First-principles data

When La2N3 (P-3m1, No. 164) is calculated with PET-OMat-S (machine-learned potential), the min. optical phonon freq. at Γ (imag. as negative) is 89.50 cm^-1.
We ran PBEsol+D3 on InGaMgSe4 (R3m, No. 160) and found that its min. optical phonon freq. at Γ (imag. as negative) is 19.39 cm^-1.
We ran PET-OMat-S (machine-learned potential) on Mn4Ir2Co (R-3m, No. 166) and found that its min. optical phonon freq. at Γ (imag. as negative) is 70.66 cm^-1.
When FeCoF6 (R-3, No. 148) is calculated with CHGNet 0.3.0 (machine-learned potential), the min. optical phonon freq. at Γ (imag. as negative) is 74.68 cm^-1.
We ran MACE-MPA-0 (machine-learned potential) on LaAg4Al2 (I4/mmm, No. 139) and found that its min. optical phonon freq. at Γ (imag. as negative) is 19.08 cm^-1.
We ran PBEsol on Cd4Zn2S3Te3 (P3m1, No. 156) and found that its min. optical phonon freq. at Γ (imag. as negative) is 19.23 cm^-1.
We ran WC on antiperovskite Ba3SnO (-1.5% uniaxial strain along [001]) and found that its min. optical phonon freq. at Γ (imag. as negative) is 42.17 cm^-1.
We ran r2SCAN on C40 CrSi2 and found that its min. optical phonon freq. at Γ (imag. as negative) is 210.5 cm^-1.
We ran SevenNet-l3i5 (machine-learned potential) on YLuAg4O8 (I-4, No. 82) and found that its min. optical phonon freq. at Γ (imag. as negative) is 102.2 cm^-1.
We ran r2SCAN on CaAlGe (P-6m2, No. 187) (on the lattice of BaAlGe) and found that its min. optical phonon freq. at Γ (imag. as negative) is -77.49 cm^-1.
When C24H14N2O2Te2 (P21/c, No. 14) is calculated with rVV10, the min. optical phonon freq. at Γ (imag. as negative) is 15.08 cm^-1.
We ran SevenNet-l3i5 (machine-learned potential) on MgGa2Te4 (I422, No. 97) and found that its min. optical phonon freq. at Γ (imag. as negative) is -131.0 cm^-1.
When PdPt2Al (P4/mmm) is calculated with SevenNet-0 (machine-learned potential), the min. optical phonon freq. at Γ (imag. as negative) is 69.63 cm^-1.
We ran PET-OMAD-S (machine-learned potential) on NiAl3 (Pmmm) (+1.6% biaxial strain in the (001) plane) and found that its min. optical phonon freq. at Γ (imag. as negative) is 143.2 cm^-1.
We ran PET-OMat-S (machine-learned potential) on VNi4S4 (I-42m, No. 121) and found that its min. optical phonon freq. at Γ (imag. as negative) is 73.56 cm^-1.
We ran PET-OMat-S (machine-learned potential) on Ti5W4 (P-3m1, No. 164) and found that its min. optical phonon freq. at Γ (imag. as negative) is 63.34 cm^-1.